DFT (PBEsol) run on Cu2ZnPbS2Se2 [Fmm2] finished: E_form = -0.34 eV per atom